Computed values

TaSrNO2 [#46] by DFT-r2SCAN -> energy of formation -2.7 eV per atom
titanium vanadium germanide Ti4VGe3 [#140] by DFT-PBEsol -> energy of formation -0.7 eV per atom
SnCdCu2Se3Te [#8] by DFT (LDA) (remark: doubtful: it includes the strain energy of another functional's geometry) -> energy of formation -0.3 eV per atom
Cd2Sn2PSb3 [C2] by DFT-HSE06 -> energy of formation -0.1 eV per atom